Computed values

Q: What does r²SCAN give for an O atom (bonded to 1 Ga and 2 Zn; to 1 Ga and 3 Zn without the defect; 2.79 Å from the defect) at an O vacancy holding one H (charge -1; as H on metal; the missing O was bonded to 1 Ga and 3 Zn; nearest metals Zn at 2.0 Å, Ga at 2.2 Å, Zn at 2.5 Å, Zn at 2.5 Å and Zn at 2.7 Å) in a-InGaZnO4 at a low density of 5.53 g/cm³ (remark: such values missed their lab check; a learned potential made the glass; it may ionize in a larger cell; metals trap two of the electrons, and in HSE06 such forms are almost never as stable as charge +1)?
A: The oxygen-17 quadrupolar coupling C_Q is 3.93 MHz and the η_Q is 0.69.